aniline adsorbed on α-cristobalite SiO2(101) with 4.9 Si-CH3 per nm², coverage 0.61 per nm², intact | CCSD(T)-corrected RPA+rSE//r²SCAN+rVV10 (remark: not checked against measurements) | adsorption energy (negative if bound): -0.47 eV
SiMe2Cl2 adsorbed on amorphous Al2O3 with 7.2 OH per nm², coverage 0.90 per nm², intact | rev-vdW-DF2//r²SCAN+rVV10 (remark: not checked against measurements; one small patch, and a learned potential made the glass; the surface is metastable, as it has a lower form; at best metastable, as a reacted form is lower in r2SCAN+rVV10) | adsorption energy (negative if bound): -0.61 eV
H2* on m-HfO2(001) fluorinated with 7.6 bridging F per nm², coverage 0.95 per nm², intact | r²SCAN+rVV10 (remark: not checked against measurements; one of several forms of this termination; the surface is metastable, as it has a lower form) | adsorption energy (negative if bound): -0.22 eV
SF6 on Si(100)-(2×1) with each dimer atom capped by a single H, coverage 0.85 per nm², intact | rev-vdW-DF2//r²SCAN+rVV10 (remark: not checked against measurements; at best metastable, as a reacted form is lower in r2SCAN+rVV10) | adsorption energy (negative if bound): -0.19 eV